Calculated properties

rhombohedral ordered Ba₄Hf₀.₅Zr₀.₅O₆ (space group R-3, rhombohedral) | SevenNet-0 (machine-learned potential) | atomic volume: 19 Å³/atom